DFT results

At the r2SCAN on r2SCAN+rVV10 geometries level, a surface Ir atom (bonded to 9 Ir, and to F of the adsorbate; level with the adsorbate-free surface's top heavy atom; Ir-Ir 2.65 to 2.77 Å, Ir-adsorbate F 2.20 Å; one of 2 alike) beside the adsorbed product of the step WF6 → WF5* + F* on adsorbate-free Ir (111) facet (coverage 0.98 per nm²) (remark: the product may have lower forms) shows a ground-state Bader charge of Ir of 0.15 e and a Bader charge on core-ionised Ir, counting the hole's positive charge of -0.01 e.

At the r2SCAN level, Ir_i diffusion in NiSi in Pnma, #62 (axes b < a < c) shows a Bader charge on Ir at the saddle point of -1.81 e, a local magnetic moment on Ir in the transition state of 0 μB, a defect relaxation volume in the saddle-point configuration of 22.3 Å3, a shortest Ir–Si separation in the transition-state geometry of 2.19 Å and a shortest Ir–Ni separation in the transition-state geometry of 2.56 Å.